Simulation summary

HSE06 predicts that Ba4TeSe3 (Im-3m) (remark: doubtful: the cell and its end members may not have kept one structure) has an energy relative to the composition-weighted average of BaTe and BaSe in their Pm-3m forms of 27.56 meV per atom. MS2 gives ordered BaTe0.5Se0.5 (P4/mmm) (remark: doubtful: it includes the strain energy of another functional's geometry) an energy relative to the composition-weighted average of BaTe and BaSe in their Pm-3m forms of 33.34 meV per atom.